Calculated properties

Formula & Space group & Case & Method & Remark & Result \\
\hline
wurtzite CdS & P63mc & Er on Cd's site & r2SCAN+rVV10 with HSE06 band edges & this method missed its lab check & highest stable charge 1 e; lowest stable charge 0.00 e \\
ferroelectric LiNbO3 & R3c & K on Li's site & DD-RSH-CAM & the carriers may be the host's own; a charge may not be stable; a further charge may be stable & highest stable charge 4 e \\
MgZn3Se4 & P-43m & Cr on Mg's site, an ordered alloy & DD-RSH-CAM & this method missed its lab check & highest stable charge 1 e; lowest stable charge -1 e \\
ordered Ga$_{0.5}$Al$_{0.5}$Sb & P$\bar{4}$m2, no. 115 & copper-on-gallium substitution (CuGa), ordered phase of the alloy & r2SCAN+rVV10 with HSE06 band edges & a charge may not be stable; this method missed its lab check & highest stable charge 0.00 e \\
MgZnO2 & Pmc21 & W on Mg's site, an ordered alloy & r2SCAN with HSE06 band edges & a further charge may be stable & highest stable charge 4 e; lowest stable charge 0.00 e \\
InAlP2 & P-4m2 & Cr on Al's site & HSE06 & this method missed its lab check & highest stable charge 1 e \\
MgAl$_{2}$O$_{4}$ spinel & - & tungsten interstitial (W$_{i}$) & r2SCAN with HSE06 band edges & a lower state may be missing; the guest may have taken a host atom's site & highest stable charge 6 e \\
zinc-blende CdTe & F$\bar{4}$3m, no. 216 & ruthenium interstitial (Ru$_{i}$) & r2SCAN+rVV10 with HSE06 band edges & a lower state may be missing & highest stable charge 2 e; lowest stable charge 0.00 e \\
InAl3P4 & P-43m & interstitial Ag, an ordered alloy & HSE06 & a lower state may be missing; this method missed its lab check & highest stable charge 1 e \\
B3 AlP & - & gold interstitial (Au$_{i}$) & DD-RSH-CAM & a lower state may be missing; a further charge may be stable; this method missed its lab check & highest stable charge 1 e; lowest stable charge -1 e \\
BiSbTe$_{3}$ & P2/m, no. 10 & niobium-on-antimony substitution (NbSb), ordered phase of the alloy & HSE06 & a charge may not be stable; this method missed its lab check & highest stable charge 2 e; lowest stable charge -1 e \\
ordered Hf$_{0.5}$Zr$_{0.5}$O$_{2}$ & Cmmm, no. 65 & silver-on-hafnium substitution (AgHf) & r2SCAN with HSE06 band edges & - & highest stable charge 1 e; lowest stable charge -3 e \\